First-principles data

* BaSrTi2O6 (space group Amm2), -1.2% biaxial strain in the (001) plane: r2SCAN lowest optical-branch frequency at the BZ center (negative for an imaginary mode) 107.3 1/cm
* Nb5HfN6 (space group P-6m2): PET-MAD-S 1.6 (machine-learned potential) lowest optical-branch frequency at the BZ center (negative for an imaginary mode) 76.77 1/cm
* rock-salt NaF (space group Fm-3m), -2% uniaxial strain along [110]: MACE-MPA-0 (machine-learned potential) lowest optical-branch frequency at the BZ center (negative for an imaginary mode) 196.2 1/cm
* vacancy-ordered double perovskite rubidium hexachlorohafnate (space group Fm-3m): PBEsol lowest optical-branch frequency at the BZ center (negative for an imaginary mode) 20.33 1/cm
* ordered Ge0.25Si0.75 (space group P-4m2), +3% biaxial strain in the (100) plane, other dimensions held: MACE-MPA-0 (machine-learned potential) lowest optical-branch frequency at the BZ center (negative for an imaginary mode) 140.4 1/cm
* ordered Ga0.5Al0.5N (space group P4/mmm), on the lattice of ScAlN2: PET-OMat-S (machine-learned potential) lowest optical-branch frequency at the BZ center (negative for an imaginary mode) 120.1 1/cm
* In3P2As (space group P3m1): PBEsol lowest optical-branch frequency at the BZ center (negative for an imaginary mode) 41.68 1/cm
* CaSO4 (calcium sulphate) (space group F-43m), -0.5% uniaxial strain along [001]: PBE (remark: doubtful: differences from other cells or methods may come from unequal k-meshes, smearings or other settings) lowest optical-branch frequency at the BZ center (negative for an imaginary mode) 18.03 1/cm
* SnTiSe4 (space group P3m1): r²SCAN+rVV10 lowest optical-branch frequency at the BZ center (negative for an imaginary mode) 19.87 1/cm
* Al2CoRu (space group P4/mmm), -0.8% biaxial strain in the (001) plane: r2SCAN lowest optical-branch frequency at the BZ center (negative for an imaginary mode) 190.6 1/cm
* Lu2Si3N4O3 (space group P-421m): MACE-MPA-0 (machine-learned potential) lowest optical-branch frequency at the BZ center (negative for an imaginary mode) 41.14 1/cm
* ordered Al0.5Ga0.5 (space group P4/mmm): r2SCAN lowest optical-branch frequency at the BZ center (negative for an imaginary mode) 140.1 1/cm
* rocksalt yttrium monoselenide (space group Fm-3m), -1% biaxial strain in the (001) plane: PBEsol lowest optical-branch frequency at the BZ center (negative for an imaginary mode) 209.8 1/cm
* Al2Ni3Mn (space group P4/mmm): PET-OMat-S (machine-learned potential) lowest optical-branch frequency at the BZ center (negative for an imaginary mode) 137.6 1/cm
* ordered W0.5Mo0.5S2 (space group P-6m2), +1% biaxial strain in the (0001) plane: PBE+D3(BJ) lowest optical-branch frequency at the BZ center (negative for an imaginary mode) 31.89 1/cm, average electronic part of the relative permittivity 12.32, direction-averaged n(0) 3.510
* CuMgSe2 (space group Pmn21): PET-OMat-S (machine-learned potential) lowest optical-branch frequency at the BZ center (negative for an imaginary mode) 43.47 1/cm
* Zn3Ru2 (space group P4132): SevenNet-l3i5 (machine-learned potential) lowest optical-branch frequency at the BZ center (negative for an imaginary mode) 40.80 1/cm
* ordered Ge0.5Si0.5O2 (space group Cmmm), +0.8% uniaxial strain along [100]: PBEsol lowest optical-branch frequency at the BZ center (negative for an imaginary mode) 184.0 1/cm, average electronic part of the relative permittivity 3.893
* V2TiZrSi4 (space group Pmmm): PET-MAD-S 1.6 (machine-learned potential) lowest optical-branch frequency at the BZ center (negative for an imaginary mode) -95.76 1/cm
* K4PCl (space group P-6m2): PBE lowest optical-branch frequency at the BZ center (negative for an imaginary mode) 12.24 1/cm
* InSc2N3 (space group P-3m1): r2SCAN lowest optical-branch frequency at the BZ center (negative for an imaginary mode) 79.94 1/cm, average electronic part of the relative permittivity 8.477, direction-averaged n(0) 2.912
* HfGeO4 (space group P-4m2): MACE-MPA-0+D3(BJ) (machine-learned potential) lowest optical-branch frequency at the BZ center (negative for an imaginary mode) -56.56 1/cm
* PbMg (space group P4/mmm), +2.4% biaxial strain in the (001) plane: SevenNet-0 (machine-learned potential) (remark: doubtful: it relaxed to a cell whose proportions differ from the given one's by over 8%) lowest optical-branch frequency at the BZ center (negative for an imaginary mode) 111.5 1/cm
* Sc2O3 (scandium(III) oxide) (space group R-3c): PBEsol lowest optical-branch frequency at the BZ center (negative for an imaginary mode) 205.6 1/cm, average electronic part of the relative permittivity 4.827, direction-averaged n(0) 2.197, double refraction (ne − no) -0.083 [experimental value: Sc2O3 (Ia-3): electronic permittivity = 4 (from n squared), refractive index = 1.88 (at 550 nm)]
* SrTiO3 (strontium titanium oxide) (space group P4mm): PBEsol lowest optical-branch frequency at the BZ center (negative for an imaginary mode) -44.39 1/cm
* Mo2SSe2Te (space group P3m1), +0.8% biaxial strain in the (0001) plane: MACE-MPA-0+D3(BJ) (machine-learned potential) lowest optical-branch frequency at the BZ center (negative for an imaginary mode) 16.81 1/cm
* Ta4CN (space group P31m): SevenNet-0 (machine-learned potential) lowest optical-branch frequency at the BZ center (negative for an imaginary mode) 61.84 1/cm
* SnGa (space group P63/mmc): PBE lowest optical-branch frequency at the BZ center (negative for an imaginary mode) 83.12 1/cm
* Mg6P3As (space group R-3m): PET-OMAD-S (machine-learned potential) lowest optical-branch frequency at the BZ center (negative for an imaginary mode) -49.19 1/cm
* La2CH (space group R-3m): SevenNet-l3i5 (machine-learned potential) lowest optical-branch frequency at the BZ center (negative for an imaginary mode) 82.43 1/cm
* Co2MgO3 (space group P3m1): PBE (remark: not the ground state) lowest optical-branch frequency at the BZ center (negative for an imaginary mode) 74.21 1/cm
* WC-type niobium mononitride, +1% biaxial strain in the (0001) plane: PBEsol lowest optical-branch frequency at the BZ center (negative for an imaginary mode) 513.0 1/cm